Calculated properties

compound  space group  method  calculated band-gap energy [eV]
Ni$_3$AuPb$_6$  C2/m  HSEsol  0.00